DFT results

TiSi2 (Fddd), C54 structure, axes b < a < c, in compression along [010], other stresses relaxed
functional: DFT (r2SCAN)
remark: past the first instability in r2SCAN
lowest phonon frequency at 14% compressive strain (small-supercell wavevectors, translational modes excluded, negative if imaginary): -2.49 THz

TaN (P-6m2), WC-type, [2-1-10] tension under a constant hydrostatic pressure of 8 GPa, other stress components relaxed, stress and strain relative to the hydrostatic state
functional: DFT (r2SCAN)
lowest phonon frequency at 20% tensile strain (small-supercell wavevectors, translational modes excluded, negative if imaginary): 2.01 THz

TiN (Fm-3m), under uniaxial tension along [211], all other stress components relaxed
functional: DFT (r2SCAN)
lowest phonon frequency at 12.5% tensile strain (small-supercell wavevectors, translational modes excluded, negative if imaginary): -0.72 THz

AlN (P6<sub>3</sub>mc), hexagonal wurtzite, hydrostatic pressure held at 8 GPa, stretched along [0001], other stresses kept at their hydrostatic values, stress and strain zeroed after pressurization
functional: DFT (r2SCAN)
lowest phonon frequency at 17.5% tensile strain (small-supercell wavevectors, translational modes excluded, negative if imaginary): 4.59 THz

SiC (P6<sub>3</sub>mc), 4H polytype, (11-20) biaxial tension, equal in-plane strains, zero stress normal to the plane
functional: DFT (r2SCAN)
lowest phonon frequency at 14% biaxial strain (small-supercell wavevectors, translational modes excluded, negative if imaginary): 5.30 THz

Ga2O3 (C2/m), β-gallia-type structure, axes b < c < a, β = 104°, in tension along [001], other stresses relaxed
functional: DFT (r2SCAN)
lowest phonon frequency at 7.5% tensile strain (small-supercell wavevectors, translational modes excluded, negative if imaginary): 3.17 THz

W (Im-3m), under uniaxial tension along [100], all other stress components relaxed
functional: DFT (r2SCAN)
lowest phonon frequency at 12.5% tensile strain (small-supercell wavevectors, translational modes excluded, negative if imaginary): 2.27 THz

WSi<sub>2</sub> (I4/mmm), C11b-type, [001] tensile test with a constant 2 GPa hydrostatic tensile preload, lateral and shear stresses relaxed, stress and strain zeroed at the preload
functional: DFT (r2SCAN)
remark: past the first instability in r2SCAN
lowest phonon frequency at 10% tensile strain (small-supercell wavevectors, translational modes excluded, negative if imaginary): -1.19 THz
lowest phonon frequency at 12.5% tensile strain (small-supercell wavevectors, translational modes excluded, negative if imaginary): -2.57 THz

C (Fd-3m), under uniaxial tension along [210], all other stress components relaxed
functional: DFT (r2SCAN)
lowest phonon frequency at 12.5% tensile strain (small-supercell wavevectors, translational modes excluded, negative if imaginary): 17.16 THz
lowest phonon frequency at 17.5% tensile strain (small-supercell wavevectors, translational modes excluded, negative if imaginary): 13.97 THz

Al (Fm-3m), uniaxial strain ε<sub>zz</sub>, z ⊥ (100), ε<sub>xx</sub> = ε<sub>yy</sub> = ε<sub>xy</sub> = 0
functional: DFT (r2SCAN)
remark: past the first instability in r2SCAN
lowest phonon frequency at 24% tensile strain (small-supercell wavevectors, translational modes excluded, negative if imaginary): -1.57 THz

RhAl (Pm-3m), shear plane (112), shear direction [-1-11], remaining stresses zero
functional: DFT (r2SCAN)
lowest phonon frequency on a small supercell's q-grid at shear strain γ = 28% (zone-center acoustic modes omitted, negative for an unstable mode): 0.98 THz

RuAl (Pm-3m), relaxed [100] tensile loading at a fixed hydrostatic pressure of −2 GPa, stress and strain measured from equilibrium at that pressure
functional: DFT (r2SCAN)
lowest phonon frequency at 15% tensile strain (small-supercell wavevectors, translational modes excluded, negative if imaginary): 1.81 THz

Ir (Fm-3m), in compression along [110], other stresses relaxed
functional: DFT (r2SCAN)
lowest phonon frequency at 8% compressive strain (small-supercell wavevectors, translational modes excluded, negative if imaginary): 2.11 THz
lowest phonon frequency at 10% compressive strain (small-supercell wavevectors, translational modes excluded, negative if imaginary): 1.20 THz

NiAl (Pm-3m), under uniaxial tension along [100], all other stress components relaxed
functional: DFT (r2SCAN)
remark: past the first instability in r2SCAN
lowest phonon frequency at 40% tensile strain (small-supercell wavevectors, translational modes excluded, negative if imaginary): -1.03 THz
lowest phonon frequency at 42.5% tensile strain (small-supercell wavevectors, translational modes excluded, negative if imaginary): -2.02 THz
lowest phonon frequency at 47.5% tensile strain (small-supercell wavevectors, translational modes excluded, negative if imaginary): -3.19 THz
lowest phonon frequency at 52.5% tensile strain (small-supercell wavevectors, translational modes excluded, negative if imaginary): -4.71 THz

Al2O3 (R-3c), corundum-type structure, in compression along [0001], other stresses relaxed
functional: DFT (r2SCAN)
remark: past the first instability in r2SCAN
lowest phonon frequency at 24% compressive strain (small-supercell wavevectors, translational modes excluded, negative if imaginary): 4.64 THz
lowest phonon frequency at 26% compressive strain (small-supercell wavevectors, translational modes excluded, negative if imaginary): 1.62 THz
lowest phonon frequency at 30% compressive strain (small-supercell wavevectors, translational modes excluded, negative if imaginary): -5.44 THz

LiNbO<sub>3</sub> (R3c), LiNbO<sub>3</sub>-type, (11-20)[1-100] shear, other stress components relaxed
functional: DFT (r2SCAN)
min. optical phonon freq. (Γ point, 15.8% shear strain, imaginary if < 0): 3.32 THz

MoSi2 (I4/mmm), C11b structure, in shear on (010) along [100], other stresses relaxed
functional: DFT (r2SCAN)
lowest phonon frequency on a small supercell's q-grid at shear strain γ = 14% (zone-center acoustic modes omitted, negative for an unstable mode): 1.42 THz

Cu (Fm-3m), in shear on (001) along [110], other stresses relaxed
functional: DFT (r2SCAN)
remark: past the first instability in r2SCAN
lowest phonon frequency on a small supercell's q-grid at shear strain γ = 17.5% (zone-center acoustic modes omitted, negative for an unstable mode): 0.17 THz

MgO (Fm-3m), in shear on (110) along [1-10], other stresses relaxed
functional: DFT (r2SCAN)
remark: past the first instability in r2SCAN
lowest phonon frequency on a small supercell's q-grid at shear strain γ = 17.5% (zone-center acoustic modes omitted, negative for an unstable mode): -4.28 THz
lowest phonon frequency on a small supercell's q-grid at shear strain γ = 21% (zone-center acoustic modes omitted, negative for an unstable mode): -5.66 THz

Ru (P6<sub>3</sub>/mmc), relaxed shear on the (0001) plane in the [1-100] direction at a fixed hydrostatic pressure of −2 GPa, stress and strain measured from equilibrium at that pressure
functional: DFT (r2SCAN)
lowest phonon frequency on a small supercell's q-grid at shear strain γ = 12.2% (zone-center acoustic modes omitted, negative for an unstable mode): 2.62 THz

InP (F-43m), in compression along [111], other stresses relaxed
functional: DFT (r2SCAN)
lowest phonon frequency at 20% compressive strain (small-supercell wavevectors, translational modes excluded, negative if imaginary): 1.27 THz

PtAl<sub>2</sub> (Fm-3m), fluorite, sheared on the (001) plane in the [100] direction, all other stresses relaxed to zero
functional: DFT (r2SCAN)
lowest phonon frequency on a small supercell's q-grid at shear strain γ = 7% (zone-center acoustic modes omitted, negative for an unstable mode): 1.23 THz
lowest phonon frequency on a small supercell's q-grid at shear strain γ = 8.8% (zone-center acoustic modes omitted, negative for an unstable mode): -0.53 THz

CoSi<sub>2</sub> (Fm-3m), fluorite-type structure, under a constant hydrostatic pressure of 4 GPa, in shear on (001) along [110], other stresses relaxed, stress and strain counted from the hydrostatic state
functional: DFT (r2SCAN)
remark: the structure may change to another form before the highest stress; past the first instability in r2SCAN
lowest phonon frequency on a small supercell's q-grid at shear strain γ = 14.9% (zone-center acoustic modes omitted, negative for an unstable mode): -2.06 THz
lowest phonon frequency on a small supercell's q-grid at shear strain γ = 17.5% (zone-center acoustic modes omitted, negative for an unstable mode): -2.42 THz
lowest phonon frequency on a small supercell's q-grid at shear strain γ = 35% (zone-center acoustic modes omitted, negative for an unstable mode): -4.78 THz

GaAs (F-43m), in tension along [110], other stresses relaxed
functional: DFT (r2SCAN)
lowest phonon frequency at 20% tensile strain (small-supercell wavevectors, translational modes excluded, negative if imaginary): 1.76 THz